Calculated properties

When a gain peak (mostly the O-H stretch of hydrogen-bonded OH2 bonded to La) in the infrared difference spectrum (after less before, reacting groups only, field normal to the surface, 20 cm-1 line width) of the step La-O-H* + Hf(NMe2)4 → La-O-Hf(NMe2)3* + HNMe2 (earlier: LaCp3 binds at O-H and loses Cp as CpH, then H2O replaces the grafted group's Cp with OH, releasing CpH (twice)) on low-cristobalite SiO2(101) (single-silanol coverage: 4.9 nm⁻²) (1.6 nm² supercell) is calculated with r²SCAN+rVV10 (remark: such values missed their lab check in r2SCAN+rVV10; other bonds also changed, which the equation doesn't show; the product may have lower forms), the harmonic vibrational frequency is 3189 1/cm.